{"formula": "Cr₂ScK₃S₆", "sg": "C2/m, #12", "xc": "r2SCAN", "heat of formation [eV per atom]": -1.50}